Calculated properties

Within r2SCAN + SOC, holes in BaTe3O8 [C2/c] is found to have a thermopower S with 1e+18 carriers/cm³ at 600 K of 747 uV/K, a thermopower S with 1e+19 carriers/cm³ at 600 K of 548 uV/K, a thermopower S with 1e+20 carriers/cm³ at 600 K of 350 uV/K and a thermopower S with 1e+21 carriers/cm³ at 600 K of 156 uV/K.
cubic Cs4F3H [Pm-3m] was studied in r2SCAN+rVV10, where its upper limit of the phonon spectrum equals 731 cm-1, its highest zone-centre LO frequency equals 661 cm-1, its phonon band centre equals 167 cm-1, its Debye temperature from the mean phonon frequency equals 321 K, its widest gap in the phonon density of states equals 337 cm-1 and its vibrational energy at 0 K equals 31.1 meV/atom.
Within r2SCAN+rVV10 and PBEsol+U, monoclinic In4MnS8Zn [Cm] is found to have a static k value of 11.0.
tetragonal Gd2O7W2 [I41/a] was studied in r2SCAN+U, where its per-axis rms displacement of Gd atoms from equilibrium at 0 K equals 0.033 Å, its per-axis rms displacement of W atoms from equilibrium at 0 K equals 0.026 Å and its per-axis rms displacement of O atoms from equilibrium at 0 K equals 0.055 Å.
Within r²SCAN, cubic As7Ga8N [F-43m] is found to have a first moment of the normalized gallium partial phonon density of states of 176 cm-1, a first moment of the normalized arsenic partial phonon density of states of 189 cm-1 and a first moment of the normalized nitrogen partial phonon density of states of 398 cm-1.
Within r2SCAN+rVV10, rhombohedral As2Au3Na2Rb [R-3m] (temp. 300 K) is found to have an a-axis κph within one 100 nm crystallite of 0.57 W m⁻¹ K⁻¹, a lattice thermal conductivity κL of an individual 100 nm crystallite along the b axis of 0.57 W m⁻¹ K⁻¹ and a grain-interior phonon thermal conductivity parallel to c at 100 nm grain size of 0.47 W m⁻¹ K⁻¹.
monoclinic CaSe6Sr5 [C2/m] was studied in r2SCAN+rVV10 and r2SCAN, where its strongest IR peak position equals 145 cm-1, its integrated IR intensity (strongest peak) equals 535 km/mol, its IR intensity summed over all modes equals 2542 km/mol and its ωLO,max equals 220 cm-1.
cubic Ba2O6TeZn [Fm-3m] (temp. 300 K) was studied in r²SCAN, where its cubic anharmonicity of the forces at classical thermal amplitudes as a percentage of the harmonic term equals 16, its percentage share of four-phonon interactions in the scattering of heat-conducting phonons equals 13 and its percentage of κ_lat carried by phonon coherences equals 6.
monoclinic Ag2BaGeS2Se2 [C2] was studied in HSE06, where its high-frequency dielectric constant equals 6.13, its refractive index equals 2.48, its n_max − n_min equals 0.207, its optical reflectivity at photon energies below Eg equals 0.180 and its electronic dipole polarizability equals 29.9 Å³ per formula unit.
Within r²SCAN, ZnCr2Se2S2 [F-43m] is found to have a per-axis rms displacement of Zn atoms from equilibrium at 0 K of 0.045 Å, a per-axis rms displacement of Cr atoms from equilibrium at 0 K of 0.042 Å, a per-axis rms displacement of Se atoms from equilibrium at 0 K of 0.039 Å and a per-axis rms displacement of S atoms from equilibrium at 0 K of 0.048 Å.
tetragonal BiCrGaO6 [P42nm] (temp. 300 K) was studied in r²SCAN, where its cutoff frequency for 50% of the phonon heat transport in 100 nm grains equals 87 cm-1 and its cutoff frequency for 90% of the phonon heat transport in 100 nm grains equals 221 cm-1.
Within r2SCAN+rVV10, orthorhombic AgCl3Cs2 [Pnma] is found to have a F_vib including zero-point energy at 50 K of 16 meV/atom, a F_vib including zero-point energy at 100 K of 7 meV/atom, a F_vib including zero-point energy at 200 K of -25 meV/atom, a F_vib including zero-point energy at 298 K of -70 meV/atom, a F_vib including zero-point energy at 600 K of -251 meV/atom and a F_vib including zero-point energy at 1000 K of -550 meV/atom.
tetragonal Ba3O5Sc2Te [P4/mmm] was studied in r²SCAN, where its upper limit of the phonon spectrum equals 788 cm-1, its highest zone-centre LO frequency equals 788 cm-1, its phonon band centre equals 245 cm-1, its Debye temperature from the mean phonon frequency equals 470 K, its widest gap in the phonon density of states equals 93 cm-1 and its vibrational energy at 0 K equals 45.6 meV/atom.
orthorhombic B2GeO8Tb2 [Pbcn] (temp. 600 K) was studied in r²SCAN, where its 50% thermal conductivity accumulation frequency equals 59 cm-1 and its 90% thermal conductivity accumulation frequency equals 428 cm-1.
Hole transport in tetragonal AgBi2CuO2Se2 [P-4m2] was studied in r2SCAN + SOC (remark: The undoped crystal's own electrons and holes change the coefficient by 10 μV/K or more up to 10¹⁹ per cm³ at 600 K and up to 10²⁰ at 900 K, and the second set's often at heavier doping and lower temperature too. Those values, of which some even have their sign reversed, hang on the gap, and on giving electrons and holes the same relaxation time. r2SCAN usually makes a gap too narrow. HSE06 gives these bands a gap of 0.83 eV), where its thermopower S with 1e+18 carriers/cm³ at 600 K equals -50 uV/K, its thermopower S with 1e+19 carriers/cm³ at 600 K equals 452 uV/K, its thermopower S with 1e+20 carriers/cm³ at 600 K equals 330 uV/K and its thermopower S with 1e+21 carriers/cm³ at 600 K equals 153 uV/K.
tetragonal Bi2GdIO4 [P4/mmm] was studied in r2SCAN and PBEsol, where its ωLO,max equals 499 cm-1.
Within r2SCAN+rVV10, triclinic C2CuN2S2 [P-1] is found to have a first moment of the normalized copper partial phonon density of states of 160 cm-1, a first moment of the normalized carbon partial phonon density of states of 750 cm-1, a first moment of the normalized nitrogen partial phonon density of states of 586 cm-1 and a first moment of the normalized sulfur partial phonon density of states of 249 cm-1.
Within HSE06 + SOC, hole transport in orthorhombic Ba3Li4Sb4 [Immm] is found to have a thermopower S with 1e+18 carriers/cm³ at 300 K of -6 uV/K, a thermopower S with 1e+19 carriers/cm³ at 300 K of 64 uV/K, a thermopower S with 1e+20 carriers/cm³ at 300 K of 95 uV/K and a thermopower S with 1e+21 carriers/cm³ at 300 K of 19 uV/K.
Within HSE06 + SOC, holes in Na3GaF6 [P21/c] (remark: The holes are so heavy that they may hop rather than move in bands, which the calculation assumes) is found to have a thermopower S with 1e+18 carriers/cm³ at 600 K of 913 uV/K, a thermopower S with 1e+19 carriers/cm³ at 600 K of 715 uV/K, a thermopower S with 1e+20 carriers/cm³ at 600 K of 517 uV/K and a thermopower S with 1e+21 carriers/cm³ at 600 K of 319 uV/K.
Within r2SCAN + SOC, hole transport in monoclinic Ba2O2Sb2Se3 [C2/m] (remark: The undoped crystal's own electrons and holes change the coefficient by 10 μV/K or more up to 10¹⁸ per cm³ at 900 K, and the second set's often at heavier doping and lower temperature too. Those values hang on the gap, and on giving electrons and holes the same relaxation time. r2SCAN usually makes a gap too narrow. HSE06 gives these bands a gap of 1.39 eV) is found to have a thermopower S with 1e+18 carriers/cm³ at 600 K of 592 uV/K, a thermopower S with 1e+19 carriers/cm³ at 600 K of 395 uV/K, a thermopower S with 1e+20 carriers/cm³ at 600 K of 213 uV/K and a thermopower S with 1e+21 carriers/cm³ at 600 K of 75 uV/K.
Within r2SCAN+rVV10, Ca5MgTe6 [C2/m] is found to have a per-axis rms displacement of Ca atoms from equilibrium at 0 K of 0.055 Å, a per-axis rms displacement of Mg atoms from equilibrium at 0 K of 0.072 Å and a per-axis rms displacement of Te atoms from equilibrium at 0 K of 0.040 Å.
Within r²SCAN, SrPd2Al [Pmmn] is found to have a Tc assuming an effective Coulomb repulsion μ* of 0.10 of 0.00 K and a Tc assuming an effective Coulomb repulsion μ* of 0.16 of 0.00 K.
Within r²SCAN, ScGeNbO6 [P42nm] is found to have a root-mean-square displacement of scandium along the c axis at 298 K of 0.056 Å, a Sc RMS displacement ⊥ c at 298 K of 0.075 Å, a root-mean-square displacement of germanium along the c axis at 298 K of 0.051 Å, a Ge RMS displacement ⊥ c at 298 K of 0.061 Å, a root-mean-square displacement of niobium along the c axis at 298 K of 0.050 Å and a Nb RMS displacement ⊥ c at 298 K of 0.065 Å.
Within r²SCAN, tetragonal Al4Ba3F4O16Sr9 [P422] (temp. 600 K) is found to have a median free path of the heat carriers of 4.3 nm, a thermal-conductivity-weighted median phonon group velocity of 2.8 km/s and a median phonon scattering time for heat-carrying modes of 1.2 ps.